Calculated properties

We ran HSE06 on the Zn_Zr defect in monoclinic ZrO2 (charge state -2) and found that its bond-stretching force constant between zinc and its 2nd closest oxygen atom is 2.1 eV/Å².